vdW-DF-cx gives NiCo₃Ge₂ (Pm) a magnetic moment per atom of 0.2 μB per atom. rSCAN gives Ruddlesden-Popper MnSr₂O₄ a magnetic moment per atom of 0.0 μB per atom. MS2 gives RuFe (P4/nmm) a magnetic moment per atom of 1.1 μB per atom. LAK gives PtPdCo (I4mm) a magnetic moment per atom of 0.9 μB per atom. GGA-PBEsol predicts that a 2D sheet of LaNdSe₆ has a magnetic moment per atom of 0.4 μB per atom. LAK predicts that Fe5Ni3 (Cmmm) has a magnetic moment per atom of 2.1 μB per atom. Measurements on Fe0.625Ni0.375 (alloy) find a saturation moment per atom of 1.914 μB (2 K, mean moment, mainly fcc). DFT-LDA predicts that hcp Co (P63/mmc) has a magnetic moment per atom of 1.5 μB per atom. In the lab, it shows a saturation moment per atom of 1.715 μB (extrapolated to 0 K). GGA-PBEsol gives CdNi2O4 (Fd-3m) a magnetic moment per atom of 0.3 μB per atom. WC gives La3FeAl2O9 (P4/mmm) (+2.4% biaxial strain in the (001) plane) a magnetic moment per atom of 0.2 μB per atom. PBE+D3(BJ) gives Mn₃VO₈ (R3̄m) (+2.25% [112̄0] uniaxial strain) a magnetic moment per atom of 0.8 μB per atom. vdW-DF-C09 predicts that CdCl2-type CoCl2 (R-3m) (+1.6% uniaxial strain along [11-20]) has a magnetic moment per atom of 1.0 μB per atom. rev-vdW-DF2 gives MoZr2Se6 (C2/m) (remark: not the ground state) a magnetic moment per atom of 0.1 μB per atom. r²SCAN predicts that BiMn₂Ba₅O₁₀ (I4/mmm) has a magnetic moment per atom of 0.4 μB per atom. PW91 predicts that CoSc₂SiN₄ (P6̄m2) has a magnetic moment per atom of 0.2 μB per atom. LAK predicts that Mn₂NdSi₂ (I4/mmm) has a magnetic moment per atom of 1.5 μB per atom. As measured, it has a saturation moment per atom of 1.03 μB (ThCr2Si2 type, powder, 4.2 K, at 20 kOe, Faraday method). PBE+U predicts that V₂YCs₃O₈ (P3̄m1) has a magnetic moment per atom of 0.0 μB per atom. r²SCAN gives NiNbO4 (P2/c) a magnetic moment per atom of 0.2 μB per atom. GGA-PBE gives Ga₂Co₃Fe₃C (P4mm) ((001)-plane biaxial strain: -1%) a magnetic moment per atom of 0.8 μB per atom. DFT-LDA gives Fe₂Si (P6₃/mmc) (at p = 6 GPa) a magnetic moment per atom of 0.7 μB per atom. GGA-PBEsol predicts that NiCd₂MgO₄ (P3m1) has a magnetic moment per atom of 0.3 μB per atom. r²SCAN gives Sr2MnCoO6 (Fm-3m) a magnetic moment per atom of 0.7 μB per atom. GGA-PBE gives AgMn (R3̄m) (constrained to the MnCu lattice) a magnetic moment per atom of 1.1 μB per atom. GGA-PBEsol gives MnPt2CoB2 (Cm) (+3.6% biaxial strain in the (001) plane, other dimensions held) a magnetic moment per atom of 0.7 μB per atom. HSE03 gives a 2D sheet of Zr₂MoHfTe₈ (remark: doubtful: the run may have ended in a false, metastable or unconverged electronic or spin state) a magnetic moment per atom of 0.2 μB per atom. GGA-PBEsol gives In₂FeLa (Cmmm) a magnetic moment per atom of 0.5 μB per atom. WC predicts that CoAu2InBi (P3m1) (on the lattice of CoAu2InSb) has a magnetic moment per atom of 0.3 μB per atom. DFT-LDA gives WVS₂Se₂ (P3m1) a magnetic moment per atom of 0.1 μB per atom. LAK predicts that Fe₄C₂AsCl (P6̄m2) has a magnetic moment per atom of 1.0 μB per atom. r²SCAN gives Sr4Mn9O17 (C2) a magnetic moment per atom of 1.2 μB per atom. WC gives rhombohedral FeLaO₃ (ferromagnetic order) a magnetic moment per atom of 0.7 μB per atom. As measured, FeLaO3 (orthorhombic perovskite, Pnma) has a saturation moment per atom of 0.0088 μB (single crystal, in a saturating field, weak ferromagnetic moment of canted antiferromagnet, bulk). PBE+U gives VCsOF₃ (Pbam) a magnetic moment per atom of 0.2 μB per atom. GGA-PBE predicts that perovskite MnCaO₃ (Pnma) (ferromagnetic order) has a magnetic moment per atom of 0.6 μB per atom.